| crystal | symmetry | case | observed | functional | remark | result |
|---|---|---|---|---|---|---|
| Ni3Ag | Pmm2 | - | - | HSE06 | doubtful: it includes the strain energy of another functional's geometry | E_form 0.18 eV atom⁻¹ |
| Ba2SrWSe6 | C2/m | - | - | SG4 | without LO-TO splitting | highest optical phonon frequency at Γ 245 cm^-1 |
| Y3Ge7 | Cmmm | biaxially strained by +3.6% in the (001) plane | - | PBEsol | - | volume per atom 20.7 A^3/atom |
| Pd3Co | P63/mmc | biaxially strained by +0.75% in the (0001) plane | unstrained Pd3Co (phase not stated): saturation moment per atom 0.84 μB | mBEEF | - | magnetic moment per atom 0.79 μ_B/atom |
| Pt2Si3 | P63/mmc | at 4 GPa | - | LDA | - | DOS within ~0.2 eV of EF 0.277 states/eV per atom |
| Ge4SeTe3 | Pm | under uniaxial strain of +0.8% in the [100] direction | - | rev-vdW-DF2 | - | volume per atom 27.0 A^3/atom |
| InGa6P4Sb3 | Cm | +0.5% uniaxial strain along [010] | - | HSE06 | - | theoretical band gap 0.79 eV |
| V2TiMoS8 | Pmm2 | - | - | HISS | - | magnetic moment per atom 0.17 μ_B/atom |
| UCo2Ge2 | I4/mmm | +2.4% biaxial strain in the (001) plane | - | SevenNet-l3i5 (machine-learned potential) | - | lowest q = 0 optical phonon frequency ν_opt (minus sign if imaginary) -29.13 cm^-1 |
| Zr2Ru3CoSi2Ge | Amm2 | - | - | r²SCAN | - | E_form -0.61 eV atom⁻¹ |
| C17H15AsO4 | P1 | - | - | r2SCAN0 | - | theoretical band gap 4.87 eV |
| Ba2CaReO6 | I4/m | - | - | SCAN+rVV10 | - | DOS within ~0.2 eV of EF 0.479 states/eV per atom |